{"compound": "BiSb3Se2Te4", "space_group": "#8", "method": "revPBE+D3(BJ)", "remark": "doubtful: it includes the strain energy of another functional's geometry", "formation energy [eV per atom]": -0.21}
{"compound": "Ruddlesden–Popper Li2Nb2O7Sr", "space_group": "#63", "method": "r2SCAN+rVV10", "remark": "doubtful: it includes the strain energy of another functional's geometry", "formation energy [eV per atom]": -2.89}
{"compound": "CoRuSi2", "space_group": "#4", "method": "DFT (PBE)", "formation energy [eV per atom]": -0.58}
{"compound": "Cd3SeTe2", "space_group": "#44", "method": "DFT-LDA", "remark": "doubtful: it includes the strain energy of another functional's geometry", "formation energy [eV per atom]": -0.41}
{"compound": "MoN2Ti", "space_group": "#164", "method": "DFT (PBEsol)", "formation energy [eV per atom]": -1.16}
{"compound": "CdSb", "space_group": "#61", "method": "r2SCAN meta-GGA", "remark": "doubtful: it includes the strain energy of another functional's geometry", "formation energy [eV per atom]": -0.09, "experiment": "formation enthalpy -14.39 kJ/mol, or -0.07457 eV/atom"}
{"compound": "BGaAlP3", "space_group": "Imm2", "method": "DFT (PBEsol)", "formation energy [eV per atom]": -0.27}
{"compound": "MoTe4W", "space_group": "#6", "system": "2D sheet, 1 layer", "method": "PBE+D3(BJ)", "formation energy [eV per atom]": -0.04}
{"compound": "AgAu5", "space_group": "#12", "method": "DFT (PBE)", "remark": "doubtful: it includes the strain energy of another functional's geometry", "formation energy [eV per atom]": 0.00}
{"compound": "PtSn4", "space_group": "Ccce", "method": "DFT (PBE)", "formation energy [eV per atom]": -0.29}
{"compound": "CoFeTe2", "space_group": "#115", "system": "2D sheet, 1 layer", "method": "DFT-LDA", "remark": "doubtful: it includes the strain energy of another functional's geometry", "formation energy [eV per atom]": 0.09}
{"compound": "O12Sr4Ti3Zr", "space_group": "#229", "method": "DFT-LDA", "remark": "doubtful: it includes the strain energy of another functional's geometry", "formation energy [eV per atom]": -3.58}
{"compound": "GeHf2O8Sn", "space_group": "#71", "method": "DFT-LDA", "formation energy [eV per atom]": -2.97}
{"compound": "HfN6Nb2Ti2Zr", "space_group": "#5", "method": "DFT-LDA", "remark": "doubtful: it includes the strain energy of another functional's geometry", "formation energy [eV per atom]": -1.89}
{"compound": "Cd2Hg2MgSe8Zn3", "space_group": "#8", "method": "DFT-LDA", "remark": "doubtful: it includes the strain energy of another functional's geometry", "formation energy [eV per atom]": -0.53}
{"compound": "AlGa3N3P", "space_group": "#8", "method": "DFT (PBEsol)", "formation energy [eV per atom]": -0.51}
{"compound": "Ta2Zr", "space_group": "#139", "method": "DFT-LDA", "remark": "doubtful: it includes the strain energy of another functional's geometry", "formation energy [eV per atom]": 0.09}
{"compound": "HgI4Mg", "space_group": "#11", "system": "2D sheet, 1 layer", "method": "PBEsol+D3(BJ)", "remark": "doubtful: it includes the strain energy of another functional's geometry", "formation energy [eV per atom]": -0.88}
{"compound": "Al2Ga3InSb6", "space_group": "#8", "method": "PET-MAD-S 1.6+D3(BJ) (machine-learned potential)", "formation energy [eV per atom]": -0.21}
{"compound": "BiSbSe2Te", "space_group": "R-3m", "method": "TPSS", "remark": "doubtful: it includes the strain energy of another functional's geometry", "formation energy [eV per atom]": -0.26}
{"compound": "C5Hf3Zr2", "space_group": "#71", "method": "DFT (PBEsol)", "formation energy [eV per atom]": -0.98}
{"compound": "Zn3CdS2Se2", "space_group": "Fmm2", "method": "PET-OMat-S (machine-learned potential)", "formation energy [eV per atom]": -0.72}
{"compound": "Na3SSe5Y3", "space_group": "#8", "method": "r2SCAN meta-GGA", "formation energy [eV per atom]": -2.03}
{"compound": "Al3Cd2GaSe8", "space_group": "#5", "method": "r2SCAN meta-GGA", "formation energy [eV per atom]": -0.92}
{"compound": "Sr2SnBiP2", "space_group": "P4mm", "method": "DFT (PBE)", "formation energy [eV per atom]": -0.70}
{"compound": "C3Nb2Ti", "space_group": "#71", "method": "DFT (PBE)", "formation energy [eV per atom]": -0.74}
{"compound": "Al4GaP4Sb", "space_group": "#8", "method": "DFT (PBEsol)", "remark": "doubtful: it includes the strain energy of another functional's geometry", "formation energy [eV per atom]": -0.41}
{"compound": "Ag2Li7N3", "space_group": "#166", "method": "r2SCAN meta-GGA", "remark": "doubtful: it includes the strain energy of another functional's geometry", "formation energy [eV per atom]": -0.27}
{"compound": "BiSbTe3", "space_group": "P2/m", "system": "sheet, 1 layer", "method": "PBE+D3(BJ)", "formation energy [eV per atom]": -0.09}
{"compound": "W3S4Se2", "space_group": "Cm", "system": "sheet, 1 layer", "method": "PBE+D3(BJ)", "formation energy [eV per atom]": -0.72}
{"compound": "CClGa", "space_group": "#164", "system": "2D sheet, 1 layer", "method": "DFT-LDA", "formation energy [eV per atom]": -0.19}
{"compound": "InGaAsBi", "space_group": "R3m", "method": "DFT (PBE)", "remark": "doubtful: it includes the strain energy of another functional's geometry", "formation energy [eV per atom]": -0.12}